Task: estimate the RPBE on rescaled r2SCAN geometries result for the Mn-C pair (Mn on Cu's site and interstitial C) in Cu (Fm-3m) (108-site supercell, 3.08 Å apart, sharing 3 host neighbours, C beside 6 Cu) (remark: not checked against measurements).
Answer: binding energy Eb (positive values indicate an attractive interaction) 0.031 eV

Task: estimate the r2SCAN+rVV10 result for a (101)-oriented TiO2/GeO2 superlattice in the rutile structure (1/1 cation-layer period, stress-free, P21/c symmetry, axes of the parent rutile cell) (remark: not checked against measurements).
Answer: unit-cell edge length a 4.474 Å, lattice parameter b 4.481 Å, lattice constant c 2.940 Å, formula unit volume Vfu 29.47 Å3 and max(abs(α − 90°), abs(β − 90°), abs(γ − 90°)) 0.3 degrees

Q: What does HSE06 at r2SCAN's lattice give for the Si-vacancy pair (Si(Ga)–V(O)) in InGaZnO4 (indium gallium zinc oxide) (P2/m, No. 10) (Ga and Zn ordered in rows, charge +1, C1 but nearly Cs symmetry, local vibrational mode: the highest of 4, mainly a stretch of O-Si) (remark: its lab check passed, but had no case like this)?
A: The ω_harm is 920 cm-1.

Task: estimate the optB88-vdW//rev-vdW-DF2 result for the reaction cyclo[CH(SiCl2)CHCHCHCH]* → cyclo[CH(SiCl)CHCHCHCH]* + Cl* on Ni/Si-terminated NiSi(010) (axes b < a < c) (remark: not checked against measurements).
Answer: ΔrE for separately adsorbed species -0.18 eV